## cuprite (cuprous oxide), +4.5% shear deformation between [110] and [001]
DD-r2SCANH results
calculated direct band gap: 1.750 eV
experiment: unstrained Cu2O (Pn-3m): band gap = 2.1 eV (direct)

## scheelite-type barium tungstate (I4_1/a), +4.5% shear deformation between [001] and [110]
mBEEF results
calculated direct band gap: 5.148 eV

## HfZr2TiO8 (C222), +3% isotropic strain within the (010) plane
DFT-HSE06 results
calculated direct band gap: 4.202 eV

## C32H16O6 (P2_1/c)
r2SCAN+rVV10 results
calculated direct band gap: 0.879 eV

## In3Al3P2As4 (P3m1)
DFT-PBEsol results
calculated direct band gap: 0.524 eV

## Pb3STeSe (C2/m), -1.2% isotropic strain within the (100) plane
DFT-PBEsol results
calculated direct band gap: 0.284 eV

## Cs2KYBr6 (Fm-3m)
B3PW91 results
calculated direct band gap: 5.907 eV

## Ge4SeTe3 (Cm), biaxially strained by -3.6% in the (001) plane, cell otherwise fixed
HSE12 results
calculated direct band gap: 0.852 eV

## C10H10O4Te2 (P-1), at 1.5 GPa
HSE06+D3 results
calculated direct band gap: 3.582 eV
directional harmonic mean hole mass ⟨1/mh*⟩⁻¹: 1.006 m_0

## BaNiO3 (P63mc)
mTASK results
calculated direct band gap: 1.990 eV

## Rb3KZn2Pb2 (Pm), -0.75% biaxial strain in the (001) plane
WC results
remark: doubtful: the gap is so narrow that the bands may be crossed or inverted
calculated direct band gap: 0.274 eV

## RhBiSe (P2_13), biaxially strained by +3% in the (111) plane, cell otherwise fixed
sX-LDA results
calculated direct band gap: 0.768 eV